{"compound": "polar orthorhombic HfO2 (space group Pca2_1) with 6.25% of the cations replaced by La and 3.12% of the anions replaced by H", "system": "fully relaxed, one Hf30La2O62H2 special quasirandom structure (SQS), single-domain, x_1 along the long axis and x_3 along P, with P referenced to fluorite", "method": "r2SCAN+rVV10", "remark": "not checked against measurements", "elastic stiffness coefficient c11 (Voigt notation) [GPa]": 373, "elastic stiffness coefficient c22 (Voigt notation) [GPa]": 385, "elastic stiffness coefficient c33 (Voigt notation) [GPa]": 377, "elastic stiffness coefficient c23 (Voigt notation) [GPa]": 130, "elastic stiffness coefficient c13 (Voigt notation) [GPa]": 111, "elastic stiffness coefficient c12 (Voigt notation) [GPa]": 147}
{"compound": "reaction TaCp2N* → TaCp2* + N* on N-terminated ε-TaN(10-11)", "method": "rev-vdW-DF2", "remark": "this method missed its lab check; an adsorbate's ring lies on the surface, and has nearly left its metal; the saddle has no imaginary mode on a rigid slab; the barrier may be far too high, as the path may not begin at the reactant's lowest pose", "forward activation barrier from the adsorbed reactant [eV]": 1.48}
{"compound": "amorphous In-Ga-Zn-O (In:Ga:Zn = 1:3:6)", "system": "In atom (bonded to 5 O; to 6 O without the defect; 2.45 Å from the defect) at an O vacancy holding one H (charge -1; as H on metal; the missing O was bonded to 3 In and 1 Zn; nearest metals In at 2.1 Å, Zn at 2.3 Å, In at 2.4 Å, In at 2.4 Å and In at 3.1 Å)", "method": "r²SCAN", "remark": "not checked against measurements; a learned potential made the glass; it may ionize in a larger cell; metals trap two of the electrons, and in HSE06 such forms are almost never as stable as charge +1; without the cell's charged background, about 0.2 eV higher per unit of positive charge; with the core hole its sign may differ", "initial-state ΔBE(In 1s) vs. the In mean in the defect-free film [eV]": 0.01, "initial-state In 1s core-level shift (CLS) from the same atom's binding energy in the pristine structure [eV]": -0.01}
{"compound": "HCOOH on the clean bixbyite In2O3(111) surface", "system": "undissociated, 0.56 molecules/nm²", "method": "r2SCAN+rVV10", "remark": "at best metastable, as a reacted form is lower in r2SCAN+rVV10; a bond of the surface opens", "net QTAIM charge of the adsorbate [e]": -0.12, "adsorption-induced change in vacuum level, ΔE_vac [eV]": 0.12}